Simulation summary

gas-phase ion-pair dissociation e⁻ + GeF2I2 → GeFI2⁺ + F⁻ + e⁻ by r2SCAN-D4//ωB97X-D3(BJ) (remark: not checked against measurements) => thermochemical threshold at 0 K 9.72 eV
dissociative electron attachment to gas-phase PHF yielding F⁻ and PH by PBE0-D3(BJ)//ωB97X-D3(BJ) (remark: not checked against measurements) => thermochemical threshold at 0 K 1.39 eV
the gas-phase dissociative ionization e⁻ + SnS → Sn⁺ + S + 2 e⁻ by CCSD(T)//ωB97X-D3(BJ) (remark: not checked against measurements) => thermochemical threshold at 0 K 11.95 eV
the gas-phase dissociative ionization e⁻ + GeClBr → GeBr + Cl⁺ + 2 e⁻ by r2SCAN-D4//ωB97X-D3(BJ) (remark: not checked against measurements) => thermochemical threshold at 0 K 17.10 eV
the gas-phase dissociative ionization e⁻ + CoO(OH) → Co(OH) + O⁺ + 2 e⁻ by B2GP-PLYP-D3(BJ)//ωB97X-D3(BJ) (remark: not checked against measurements) => thermochemical threshold at 0 K 18.43 eV
dissociative electron attachment to gas-phase TaO2H yielding H⁻ and TaO2 by B2GP-PLYP-D3(BJ)//ωB97X-D3(BJ) (remark: not checked against measurements) => thermochemical threshold at 0 K 2.42 eV
gas-phase dissociative electron attachment e⁻ + InMe2(CH2tBu) → InMe2 + CH2tBu⁻ by r2SCAN-D4//ωB97X-D3(BJ) (remark: not checked against measurements) => thermochemical threshold at 0 K 2.36 eV
the gas-phase dissociative ionization e⁻ + GaMe2(NSi2H6) → GaMe(NSi2H6)⁺ + CH3 + 2 e⁻ by PBE0-D3(BJ)//ωB97X-D3(BJ) (remark: not checked against measurements) => thermochemical threshold at 0 K 9.40 eV
the gas-phase ion-pair formation e⁻ + AlCl2(NSi2H6) → AlCl2⁻ + NSi2H6⁺ (rearranged) + e⁻ by CCSD(T)//ωB97X-D3(BJ) (remark: not checked against measurements) => thermochemical threshold at 0 K 8.30 eV
dissociative attachment (e + RuO → Ru⁻ + O, gas phase) by CCSD(T)//ωB97X-D3(BJ) (remark: not checked against measurements; some of this molecule's thresholds have a large triples correction; an atom's spin-orbit lowering may be too small) => thermochemical threshold at 0 K 3.81 eV
gas-phase ion-pair dissociation e⁻ + AlCl3(AsH3) → AlCl2(AsH3)⁺ + Cl⁻ + e⁻ by B2GP-PLYP-D3(BJ)//ωB97X-D3(BJ) (remark: not checked against measurements) => thermochemical threshold at 0 K 7.91 eV
gas-phase dissociative electron attachment e⁻ + Si(OH)(OEt) → Si(OH)⁻ + OEt by CCSD(T)//ωB97X-D3(BJ) (remark: not checked against measurements; a structure keeps a stray imaginary mode) => thermochemical threshold at 0 K 4.44 eV
the gas-phase dissociative electron attachment e⁻ + Nb(OH)2 → Nb(OH)⁻ + OH by ωB97M-V//ωB97X-D3(BJ) (remark: not checked against measurements) => thermochemical threshold at 0 K 4.77 eV
gas-phase dissociative electron attachment e⁻ + tBuI → CH3CICH3⁻ + CH3, parent molecule: tert-butyl iodide by ωB97M-V//ωB97X-D3(BJ) (remark: not checked against measurements) => thermochemical threshold at 0 K 2.84 eV
gas-phase dissociative electron attachment e⁻ + C6H5I → Ph⁻ + I, parent molecule: iodobenzene by PBE0-D3(BJ)//ωB97X-D3(BJ) (remark: not checked against measurements) => thermochemical threshold at 0 K 1.94 eV
the gas-phase ion-pair formation e⁻ + CF3CH2OH → CF3⁻ + CH2OH⁺ + e⁻, parent molecule: 2,2,2-trifluoroethanol by ωB97M-V//ωB97X-D3(BJ) (remark: not checked against measurements) => thermochemical threshold at 0 K 9.76 eV
gas-phase DEA pathway of Ta(NH2)4 with Ta(NH2)3⁻ as the ionic fragment and NH2 as the neutral fragment by ωB97M-V//ωB97X-D3(BJ) (remark: not checked against measurements) => thermochemical threshold at 0 K 4.08 eV
gas-phase ion-pair formation e⁻ + CuCp(NCMe) → Cu(NCMe)⁺ + Cp⁻ + e⁻, NCMe: acetonitrile by PBE0-D3(BJ)//ωB97X-D3(BJ) (remark: not checked against measurements) => thermochemical threshold at 0 K 7.17 eV
gas-phase electron-impact dissociative ionization WOI2 + e⁻ → O⁺ + WI2 + 2e⁻ by PBE0-D3(BJ)//ωB97X-D3(BJ) (remark: not checked against measurements) => thermochemical threshold at 0 K 21.29 eV
gas-phase dissociative electron attachment e⁻ + SnH2(OMe)2 → SnH2(OMe)⁻ + OCH3 by ωB97M-V//ωB97X-D3(BJ) (remark: not checked against measurements) => thermochemical threshold at 0 K 1.10 eV
gas-phase dipolar dissociation e⁻ + NiCl2(C2H4) → NiCl2⁻ + C2H4⁺ + e⁻ by PBE0-D3(BJ)//ωB97X-D3(BJ) (remark: not checked against measurements) => thermochemical threshold at 0 K 8.01 eV
the gas-phase dissociative ionization e⁻ + BH3(NCMe) → BH3 + MeCN⁺ + 2 e⁻, NCMe: acetonitrile by CCSD(T)//ωB97X-D3(BJ) (remark: not checked against measurements) => thermochemical threshold at 0 K 12.93 eV
the gas-phase ion-pair formation e⁻ + TiCl(OMe)3 → Ti(OMe)3⁺ + Cl⁻ + e⁻ by r2SCAN-D4//ωB97X-D3(BJ) (remark: not checked against measurements) => thermochemical threshold at 0 K 7.39 eV
gas-phase dissociative ionization e⁻ + SnHEt3 → SnHEt2⁺ + C2H5 + 2 e⁻ by r2SCAN-D4//ωB97X-D3(BJ) (remark: not checked against measurements) => thermochemical threshold at 0 K 9.02 eV
gas-phase ion-pair dissociation e⁻ + ReO2F2 → ReOF2⁺ + O⁻ + e⁻ by CCSD(T)//ωB97X-D3(BJ) (remark: not checked against measurements; some of this molecule's thresholds have a large triples correction; a ground state's spin is unsure) => thermochemical threshold at 0 K 13.89 eV
gas-phase dissociative ionization e⁻ + HfCpMe3 → HfCpMe2⁺ + CH3 + 2 e⁻ by PBE0-D3(BJ)//ωB97X-D3(BJ) (remark: not checked against measurements) => thermochemical threshold at 0 K 9.17 eV
gas-phase dissociative ionization e⁻ + SnMe(NMe2) → SnMe⁺ + NMe2 + 2 e⁻ by r2SCAN-D4//ωB97X-D3(BJ) (remark: not checked against measurements) => thermochemical threshold at 0 K 9.44 eV
gas-phase dissociative ionization e⁻ + c-C3H6 → C3H5⁺ (SMILES [CH]1CC1) (rearranged) + H + 2 e⁻, parent molecule: cyclopropane by CCSD(T)//ωB97X-D3(BJ) => thermochemical threshold at 0 K 11.42 eV
the gas-phase dissociative ionization e⁻ + tBuSH → CH3C(CH2)(CH3)SH⁺ (rearranged) + H + 2 e⁻, parent molecule: tert-butanethiol by PBE0-D3(BJ)//ωB97X-D3(BJ) (remark: not checked against measurements) => thermochemical threshold at 0 K 10.25 eV
the gas-phase dissociative electron attachment e⁻ + Mo(NtBu)2Br2 → Mo(NtBu)Br2 + NtBu⁻ by PBE0-D3(BJ)//ωB97X-D3(BJ) (remark: not checked against measurements; the double hybrid and the other functionals disagree) => thermochemical threshold at 0 K 4.10 eV
the gas-phase dissociative ionization e⁻ + SiOBr → SiBr + O⁺ + 2 e⁻ by CCSD(T)//ωB97X-D3(BJ) (remark: not checked against measurements) => thermochemical threshold at 0 K 19.07 eV
the gas-phase dissociative electron attachment e⁻ + VOCl3 → VCl3 + O⁻ by r2SCAN-D4//ωB97X-D3(BJ) (remark: not checked against measurements) => thermochemical threshold at 0 K 4.64 eV